Computed values

Within r2SCAN+rVV10, a shorted capacitor of polar (Pca21) Hf0.5Zr0.5O2 (001) on Ti-ended TiN(111) and under Ir(111) (8 cation planes thick, ordered alloy, rock-salt TiN and fcc Ir strained to fit the film, abrupt single-domain model, polarization counted from cubic fluorite, polarized away from the top interface, at the interface that the polarization points toward) (remark: not checked against measurements; the top electrode is strained by up to 6.9%; the film became distorted at an interface; the film reconstructed here) is found to have an areal density of O(film)–Ti(electrode) contacts of 22.7 per nm², a minimum d(O–Ti) across the interface (film O, electrode Ti) of 2.08 Å, a mean contact distance d(O_film–Ti_electrode) of 2.18 Å, an areal density of Hf(film)–Ti(electrode) contacts of 12.6 per nm², a minimum d(Hf–Ti) across the interface (film Hf, electrode Ti) of 2.88 Å and a mean contact distance d(Hf_film–Ti_electrode) of 3.29 Å.